Calculated properties

## monoclinic HfO₂(001) after amination to coverages of 3.8 nm⁻² bridging NH₂ and 3.8 nm⁻² bridging OH, reaction N-H* + RuO4 → N-RuO3(OH)* (with one of the surface's N pulled off it and onto the Ru in the product's settled form), cell footprint 1.06 nm²
rev-vdW-DF2//r2SCAN+rVV10 results
remark: not checked against measurements; the slab has a lower form
reaction energy from the separated reactants to the adsorbed products, with the surface annealed: -0.69 eV